Calculated properties

PBEsol (partly with r²SCAN force constants) + T-matrix and Boltzmann transport predicts that a Be dopant on a B site in c-boron nitride (charge -1, no free-carrier scattering, 1e20 defects/cm³) (remark: the same calculation in r2SCAN missed its lab check on dopants that give free carriers; the defect's scattering is probably a little low) has an avg. phonon-defect relaxation rate 1/τ_def (f = 3 THz) of 0.014 ns⁻¹, an avg. phonon-defect relaxation rate 1/τ_def (f = 4 THz) of 0.047 ns⁻¹, an avg. phonon-defect relaxation rate 1/τ_def (f = 6 THz) of 0.25 ns⁻¹, an avg. phonon-defect relaxation rate 1/τ_def (f = 8 THz) of 0.89 ns⁻¹, an avg. phonon-defect relaxation rate 1/τ_def (f = 12 THz) of 6.9 ns⁻¹ and an avg. phonon-defect relaxation rate 1/τ_def (f = 16 THz) of 29 ns⁻¹.
transition-state theory on optB88-vdW//r²SCAN+rVV10 predicts that the reaction AlMe2(OiPr) → AlMe(OiPr)* + Me* (AlMe2(OiPr) = isopropoxodimethylaluminium) at a full inhibitor layer of acetic acid (bound by AcOH → C2H3O2* + ½ H2; 7.6 per nm²) on bare Ru(0001) slab (1.57 nm² cell, gas at 10 Pa) (remark: not checked against measurements; from a constrained structure, not a true saddle; with estimated vibrations) has a common logarithm of the forward reaction rate coefficient (per second, from the adsorbed state) at 250 °C of -31.2.